Computed values

Cd2PI (space group R3m) was studied in PBEsol, where its softest optical mode frequency at q = 0 (negative if unstable) equals 33.80 1/cm. Within RPBE, the (001) surface of Fe₂NiPt₃ (space group P2/m, No. 10) (6.6 Å film) (remark: doubtful: it includes the strain energy of another functional's geometry) is found to have a γ_surf of 1.56 J/m². The (10-10) surface of wurtzite ZnO (space group P63mc) (8.5 Å film) was studied in PBE+D4, where its calculated direct gap E_g,dir equals 1.064 eV. As measured, bulk ZnO (wurtzite, P63mc) has a band gap of 3.37 eV (bulk). An Ag-for-Cd substitution in zinc-blende CdSe (space group F-43m, No. 216) (1 in 16) was studied in RPBE (remark: doubtful: it includes the strain energy of another functional's geometry), where its ΔE_sub equals 1.73 eV.